Calculated properties

one-shot HSE06 on r2SCAN+rVV10 orbitals and geometries gives a free-standing (101) slab of polar orthorhombic (Pca21) HfO2 with 4 cation layers (c as the polar axis, 1×2 slab, 1 O²⁻ removed from the negative side and placed on the positive side in each 73 Å² cell) (remark: not checked against measurements; it may have no barrier to the lower form; only metastable) a surface energy (mean of both faces) of 1.73 J/m2, an energy relative to the bulk monoclinic (P21/c) phase of 1051.4 meV per cation, an energy change from the bare film (per pair of charges put on the faces, negative if favorable) of -0.615 eV and a change in ionisation energy from the bare film (from the bulk band edge, mean of both faces) of 0.54 eV.
LDA on r2SCAN+rVV10 geometries predicts that a free-standing Hf0.5Zr0.5O2 slab (parent phase: monoclinic P21/c, orientation: (100), cation layers: 6) (layered Hf/Zr ordering, 2 adsorbed HF per face, 27 Å² surface cell) (remark: not checked against measurements) has a surface energy (mean of both faces, relative to the crystal and free HF at 0 K) of -0.93 J/m2, an energy relative to the bulk monoclinic (P21/c) phase and free HF at 0 K of -266.6 meV per cation and an energy change from the bare film (per HF taken up, negative if favorable) of -2.442 eV.
r2SCAN+rVV10 predicts that a free-standing (001) slab of polar orthorhombic (Pca21) ZrO2 with 6 cation layers (polar axis [001], O → N on the + face and O → F on the − face, 1 each per 27 Å²) (remark: not checked against measurements) has a surface energy (mean of both faces, relative to the crystal and free HF and NH3 and H2O at 0 K) of 2.42 J/m2, an energy relative to the bulk monoclinic (P21/c) phase and free HF and NH3 and H2O at 0 K of 706.6 meV per cation, an energy of the crystal that it was cut from relative to the bulk monoclinic (P21/c) phase of 34.8 meV per cation and a vacuum level at the polarization's positive face minus that at its negative face of 0.48 eV.